First-principles data

YMnSi (space group P4/nmm, No. 129), in the LaMnSi lattice; vdW-DF-cx; net magnetic moment μ 0.67 μB per atom
tungstenite (WS2) (space group P6_3/mmc, No. 194), under biaxial strain of +1.5% in the (0001) plane, other dimensions fixed; r²SCAN+D3(BJ); E_strain 7.564 meV/atom; average in-plane stress (tensile positive) 4.487 GPa